DFT results

When orthorhombic RhGaGe (Ima2) is calculated with r2SCAN meta-GGA, the ρ × λ (worst axis) is 13.8 ×10⁻¹⁶ Ω m².
We ran r2SCAN meta-GGA on Sc3FeAl3Sn2 (P-62m) and found that its ρ × λ (worst axis) is 354 ×10⁻¹⁶ Ω m².